First-principles data

* AuAl2 (purple plague) (space group Fm-3m, no. 225), Ge diffusing by the vacancy mechanism, substitutional on the Al site, paired with V_Al: r2SCAN Bader charge of Ge (at the transition state) 0.20 e, magnetic moment of Ge (at the transition state) 0 μB, relaxation volume (at the transition state) 2.7 Å³, shortest Ge-Au distance (at the transition state) 2.45 Å, shortest Ge-Al distance (at the transition state) 2.99 Å
* near-interface O vacancy complexed with 2 F atoms at o-HfO2(100)/a-SiO2, in orthorhombic HfO2, 0.7 Å from interface 1: HSE06 (remark: one site in one model; includes a wider rearrangement of the stack; not checked against measurements) binding energy (positive if bound) relative to 2 free F atoms (charge +1 before and after) 8.71 eV, binding energy (positive if bound) relative to 2 free F atoms (charge 0 before and after) 11.86 eV
* Ni_6/m-HfO2(-111) with 2.3 terminal OH/nm² and 2.3 bridging OH/nm², lowest in energy among the flat-lying isomers: r²SCAN+rVV10 shortest Ni-Ni distance within the cluster 2.26 Å, shortest distance to a surface O atom 1.92 Å, net Bader charge on the cluster 0.57 e, net Hirshfeld spin moment on the cluster 4.2 μB, adhesion energy against the free cluster frozen in this shape (positive if bound) 6.20 eV
* gas-phase oxidative addition NbCp(CO)3 + SiH2Cl2 → Nb(SiH2Cl)CpCl(CO)3: ωB97X-D3(BJ) Si-Cl distance (broken bond, in the product) 2.86 Å, Si-Cl Mayer bond order (broken bond, in the product) 0.06, Nb-Si distance (new bond in the product) 2.61 Å, Nb-Si Mayer bond order (new bond in the product) 0.85, Nb-Cl distance (new bond in the product) 2.50 Å, Nb-Cl Mayer bond order (new bond in the product) 1.02
* second intermediate in the aqueous cleavage of the Si-Si bond of SiF3-SiH3 (a cluster model of silicon) by OH⁻ with N(CH3)4⁺, 3 further explicit waters, etchant at 1 mol/L, its parts already together, associative path; at this point: with the bond broken and a new group on the center: B3LYP-D4/C-PCM Si-Si distance (bond to the leaving group) 4.390 Å, Si-O distance (new bond) 1.573 Å, angle between the new bond and the bond to the leaving group 79 degrees
* W(110), with half a layer of O in threefold hollows (2×1), band of the umbrella of CH3 bonded to Si (3 modes per cell) at the reacting site after the step SiMe3(NMe2) → SiMe3* + NMe2*, 1.1 nm² cell: rev-vdW-DF2 (remark: not checked against measurements; the product may have lower forms) infrared intensity (per cell, field normal to the surface) 11 km/mol
* InF3(01-12) slab, ligand transfer F* + SiCl4 → Cl* + SiFCl3, which hands Cl to a top In atom (originally bonded to 6 F; already with 1 Cl in place of as many F), 1.17 nm² slab cell: rev-vdW-DF2//r²SCAN+rVV10 (remark: r2SCAN+rVV10 missed its lab check on barriers; a lower path may exist; other bonds change too; the product has a lower form) overall barrier (largest rise from any state to a later one, desorption included) 0.70 eV
* clean bixbyite Y2O3(111) surface, surface O atom (bonded to H and 3 Y; 0.2 Å above the adsorbate-free surface's top heavy atom) beside reacted acetylacetone (enol) (split into C5H7O2 (on Y) and H (on O)), adsorbate coverage of 0.52 per nm²: r²SCAN ΔSCF on r²SCAN+rVV10 geometries (remark: its lab check passed, but had no case like this; other products may be lower) core-level O 1s binding energy (from the vacuum level of the adsorbate-free surface, calibrated to one measured line) 536.52 eV, core-level O 1s binding-energy shift (relative to the substrate's own line) 2.71 eV, initial-state part of the O 1s shift (relative to the substrate's own line) 1.34 eV, final-state (screening) part of the O 1s shift (relative to the substrate's own line) 1.37 eV
* amorphous In-Ga-Zn oxide (In:Ga:Zn = 3:2:1), In atom (bonded to 6 O at 2.10 to 2.32 Å), defect-free, quenched sample 8: r²SCAN with semicore states (remark: such values missed their lab check, which had only other elements; a learned potential made the glass) quadrupole coupling C_Q of ¹¹⁵In -171 MHz
* non-crystalline In2O3, In atom (bonded to 5 O; 3.35 Å from the defect) at interstitial H (charge -1; as H on metal; nearest metals In at 1.9 Å, In at 2.1 Å, In at 2.9 Å, In at 3.3 Å and In at 3.4 Å): LAK on r²SCAN geometries (remark: such values missed their lab check, which had only other elements; a learned potential made the glass; usually not the lowest form at this charge) quadrupole coupling C_Q of ¹¹⁵In 183 MHz
* freestanding (112)-oriented tetragonal ZrO2 (P42/nmc) thin film with a thickness of 8 cation layers, hkl in the 3.6 × 3.6 × 5.2 Å cell setting, NH-for-O substitution at 1 per 37 Å² on each face: one-shot HSE06 on r²SCAN+rVV10 orbitals and geometries (remark: not checked against measurements; sensitive to the arrangement of H; the k-mesh can miss a band edge) electron affinity (mean of both faces) 1.48 eV, computed band gap (counting any surface states) 5.1 eV
* Ru (ruthenium) (space group P6_3/mmc, no. 194), ordered substitutional alloy with Ag occupying 1/16 of the Ru sites, P-6m2 Ru15Ag cell, zero net charge, [0001] tensile loading, transverse and shear stresses relaxed: r2SCAN (remark: run without spin, though a magnetic state lies lower at the highest stress) distance between the Ru-Ru neighbours that the load stretches most (at 10% tensile strain) 2.944 Å, distance between the Ru-Ru neighbours that the load stretches most (at 12.5% tensile strain) 3.042 Å, distance between the Ru-Ru neighbours that the load stretches most (at 15% tensile strain) 3.130 Å, distance between the Ru-Ru neighbours that the load stretches most (at 17.5% tensile strain) 3.205 Å, distance between the Ru-Ru neighbours that the load stretches most (at 20% tensile strain) 3.290 Å
* the reaction SiH4* + F* → SiH3* + HF* on Si-terminated Mo5Si3(110): harmonic transition-state theory on optB88-vdW//rev-vdW-DF2 (remark: the same calculation in rev-vdW-DF2 missed its lab check on barriers; only an estimate, as no saddle converged) log10 of the forward rate constant in s⁻¹ (200 °C, per site at unit coverages) -1.8, log10 of the forward rate constant in s⁻¹ (300 °C, per site at unit coverages) 0.8, log10 of the forward rate constant in s⁻¹ (400 °C, per site at unit coverages) 2.6, log10 of the backward rate constant in s⁻¹ (300 °C, per site at unit coverages) 6.1
* Ti2N (space group P42/mnm), Fe migration by the vacancy mechanism, on Ti's site, paired with a vacancy of Ti, rich limits set by the pure elements or spontaneous vacancies, ignoring other compounds: RPBE on r²SCAN geometries (remark: the same calculation in r2SCAN missed its lab check; diffusion in real samples may be far faster) activation energy of diffusion with equilibrium vacancies (Ti-rich) 5.27 eV, activation energy of diffusion with equilibrium vacancies (N-rich) 3.49 eV
* HfZrO4 (space group Pc), La on Zr's site next to interstitial H, polar orthorhombic phase, Hf and Zr in alternate (001) planes, charge -1, spin 1/2, about C1 symmetry, nucleus: Zr with 7 O at 2.12 to 2.38 Å and 1 H at 2.43 Å, with the most spin: HSE06 (remark: hardly checked against measurements for such a metal; this charge is never the stable one; much of the isotropic part may be the PAW potential's error; the isotropic part is numerically unsure by about 3 MHz; the orbital term is left out, and may be large; the isotropic part lacks core polarization) isotropic ⁹¹Zr hyperfine coupling a 80.8 MHz
* polar orthorhombic (Pca21) ZrO2 with Sr on 3.12% of the cation sites and Nb on 6.25% of the cation sites, zero stress, single Zr29Nb2SrO64 SQS, single domain, axis 1 ∥ long axis, axis 3 ∥ P (fluorite reference): LDA (remark: not checked against measurements) elastic constant C44 84 GPa, elastic constant C55 90 GPa, elastic constant C66 126 GPa
* 3C-silicon carbide, Be substitutional on Si, 3C polytype, charge 0, spin 1, about C2v symmetry, nucleus: C with 1 Be at 1.79 Å and 3 Si at 1.86 to 1.87 Å, 3.16 Å from the atom with the most spin, mean of 2 alike: r²SCAN on HSE06 geometries net spin on the atom (in its Voronoi cell) 0.123 electrons
* α-cristobalite SiO2(101) with 4.9 single silanols per nm², Mo atom (in a molecule with no bond to the surface; bonded to 4 N) of intact adsorbed Mo(NtBu)2(NMe2)2, coverage 0.61 per nm²: PBEsol ΔSCF on r²SCAN+rVV10 geometries (remark: its lab check passed, but had no case like this; its calibration, in a metal, may not carry over; less sure for a transition metal in a compound) core-level Mo 3d5/2 binding energy (from the vacuum level of the adsorbate-free surface, calibrated to one measured line) 235.68 eV
* Cl substituting for Si at the coincidence interface of tetragonal MoSi2(110) with two sheets of graphene, substituting on the most compressed Si site, one solute atom per 0.71 nm², matched at 4:13 surface cells, rotated by 13.9°, graphene strained by 2.1% and 1.8%: r²SCAN+rVV10 (remark: not checked against measurements; an idealized interface, with no sites tried inside the graphene) segregation energy from a substitutional site in bulk MoSi2 (negative if bound) -0.41 eV
* hydroxyl-covered anatase TiO2(001) with a terminal OH density of 4.7 × 10¹⁴ cm⁻², Ti atom (in F2HOTi; bonded to 2 F and O, and to 2 O of the surface) of the adsorbed product of the step O-TiF3* + H2O → O-TiF2(OH)* + HF (earlier: TiF4 binds at O-H and loses F as HF), adsorbate coverage of 0.78 per nm²: r²SCAN ΔSCF on r²SCAN+rVV10 geometries (remark: its lab check passed, but had no case like this; the real surface's full reconstruction is left out; its calibration, in a metal, may not carry over; the product may have lower forms; less sure, as electrons probably drifted into a level that the hole pulls down; less sure for a transition metal in a compound) core-level Ti 2p3/2 binding energy (from the vacuum level of the adsorbate-free surface, calibrated to one measured line) 463.84 eV
* chromium at the coincidence-lattice interface of molybdenum (110) with the (0001) face of β-phase Si3N4, one solute per 1.05 nm² of interface, lattice-matched at 15:2 surface cells with a 19.5° twist, mismatch strain of 3.6% and 1.5% taken up by Si3N4: PBEsol (remark: the same calculation in r2SCAN missed its lab check; an idealized interface, with no sites tried inside the Si3N4; the fracture surfaces are metastable) Rice-Wang change in the work of separation per solute atom (negative if embrittling) (solute on the Mo fracture surface) 0.47 eV
* a Ga dangling bond (backed by three N) with Si in place of the Ga near the interface of SiO2 on GaN(1-100), 0.6 Å into the GaN from interface 1: HSE06 (remark: one site in one model) net spin moment (charge state 0) 0.00 μB, length of the Si atom's shortest bond, to N (charge state 0) 1.887 Å, intrinsic atomic orbital (IAO) charge of the Si atom (charge state 0) 0.69 e
* non-crystalline In–Ga–Zn oxide with [In]:[Ga]:[Zn] = 3:1:1, In atom (bonded to 6 O at 2.08 to 2.39 Å), sample 8, generated by quenching, no defect introduced: r²SCAN with semicore states (remark: such values missed their lab check, which had only other elements; a learned potential made the glass) quadrupole coupling C_Q of ¹¹⁵In -234 MHz
* gas-phase ion-pair formation e⁻ + SnMe3(NMe2) → SnMe3⁻ + NMe2⁺ (rearranged) + e⁻: r²SCAN-D4//ωB97X-D3(BJ) (remark: not checked against measurements) thermochemical threshold energy at 0 K 6.90 eV
* otherwise clean GaN(10-10), reaction GaCl2* + H* → GaCl* + HCl(g) (elimination from an adsorbed fragment; the group's Cl leaves with the other site's H) at two bonded surface atoms (Ga-H and N-GaCl2), 1.32 nm² cell: rev-vdW-DF2//r²SCAN+rVV10 (remark: not checked against measurements; the products lie above the transition state; the saddle covers only part of the step; the surface rearranged as it relaxed) activation barrier 0.68 eV, overall barrier (largest rise from any state to a later one, desorption included) 1.56 eV
* shorted MIM capacitor with a wurtzite Al0.67Sc0.33N(0001) dielectric and Mo(110) electrodes, 8 cation planes thick, ordered alloy with zigzag chains of the rarer cation, bcc Mo strained to fit the film, abrupt single-domain model, with Al in place of all the outermost cations at its top interface, at the bottom electrode: PBEsol with a finer k-mesh on r²SCAN+rVV10 geometries (remark: the same calculation in r2SCAN+rVV10 missed its lab check; includes any change in the interface's bonding) change in the electron barrier on polarization switching (pointing away from the electrode minus toward it) -0.48 eV
* gas-phase dissociative ionization e⁻ + CoCp(CO)(py) → Co(CO)(py) + Cp⁺ + 2 e⁻, py: pyridine: B2GP-PLYP-D3(BJ)//ωB97X-D3(BJ) (remark: not checked against measurements; a ground state's spin is unsure; spin-contaminated; an electronic state is unsure) thermochemical threshold energy at 0 K 10.95 eV
* V (vanadium) (space group Im-3m, no. 229), under uniaxial tension along [111], all other stress components relaxed: RPBE true tensile stress (at 1% tensile strain) 0.75 GPa, true tensile stress (at 2.5% tensile strain) 2.15 GPa, true tensile stress (at 5% tensile strain) 4.30 GPa, true tensile stress (at 7.5% tensile strain) 5.35 GPa, true tensile stress (at 10% tensile strain) 7.00 GPa, true tensile stress (at 12.5% tensile strain) 9.97 GPa
* zinc-blende gallium arsenide, pair made of an O substitutional on As and a Sn substitutional on Ga, charge +1, spin 1/2, about C3v symmetry, nucleus: As with 3 Ga at 2.46 to 2.47 Å and 1 Sn at 2.61 Å, 2.61 Å from the atom with the most spin, mean of 3 alike: HSE06 (remark: this charge is never the stable one) quadrupole coupling eQVzz/h of ⁷⁵As 69.3 MHz, field-gradient asymmetry η 0.05, net spin on the atom (in its Voronoi cell) 0.084 electrons, net s spin on the atom (in its PAW sphere) 0.001 electrons, net p spin on the atom (in its PAW sphere) 0.042 electrons, net d spin on the atom (in its PAW sphere) 0.001 electrons
* InGaZnO4 (IGZO) (space group P2/m, no. 10), pair made of a W substitutional on In and a Zn antisite on the Ga site, Ga and Zn ordered in rows, charge 0, spin 1, on the In site with 6 O at a mean 2.19 Å, about Cs symmetry, nucleus: W with 6 O at 2.02 to 2.14 Å, part of the defect and with the most spin: HSE06 (remark: sensitive to the k-mesh) net spin on the atom (in its Voronoi cell) 1.528 electrons, net s spin on the atom (in its PAW sphere) 0.121 electrons, net p spin on the atom (in its PAW sphere) 0.004 electrons, net d spin on the atom (in its PAW sphere) 1.443 electrons, net f spin on the atom (in its PAW sphere) 0.001 electrons
* aqueous Ti(OH)3-OTi(OH)3 + OH⁻ reaction (Ti–O cleavage, TiO2 cluster model), no further explicit waters, etchant at 1 mol/L, hydrolysis: LC-ωPBE-D3(BJ)/SMD//B3LYP-D4 (remark: this method missed its lab check; the metal has fewer neighbors than in many solids, so may react far more easily than its film; the metal may hold too few waters; with so few waters the barrier may be far off; ωB97M-V's barriers on metals are below measured ones; forms with a further bridge, which can be much lower, were left out) Gibbs energy barrier at 25 °C (largest rise from the reactants or any minimum reached first) 33.1 kJ/mol, log10 of the Eyring rate per bond in s⁻¹ (25 °C, 1 mol/L of etchant) 7.0
* P21/c HfO2 with 6.25% of the cations replaced by La, charge-balanced by O vacancies at 1.56% site concentration, lattice-matched to the polar phase's (001) plane under +2% biaxial strain, own minimum-energy orientation, cation disorder from a single Hf30La2O63 SQS: HSE06 on r²SCAN+rVV10 geometries (remark: not checked against measurements) energy relative to the polar Pca21 film -59.9 meV per formula unit